DFT results

Task: estimate the BEEF-vdW result for Ca$_{2}$IrO$_{4}$ in #139.
Answer: heat of formation -1.96 eV per atom